Calculated properties

Task: estimate the rev-vdW-DF2 result for chlorine (space group #64) (+0.75% uniaxial strain along [100]).
Answer: hole effective mass mh* harmonically averaged over directions 3.515 m_e, strain energy per atom -0.015 meV/atom and applied uniaxial stress (σ > 0 for tension) 0.114 GPa

Task: estimate the r2SCAN result for HfWMn4 (space group #216) (on the lattice of TiWMn4).
Answer: mean nearest-neighbour (NN) spacing 2.477 Å and mean Hf-site bond distance (CN = 16) 2.786 Å

Q: What does PBEsol+SOC give for ScNi4Cu (space group #216)?
A: The DOS within ~0.2 eV of EF is 1.040 states/eV per atom.

Task: estimate the HSE06+D3(BJ) result for C6H4S4 (space group #14) (at 1.5 GPa).
Answer: calculated VBM–CBM gap 1.97 eV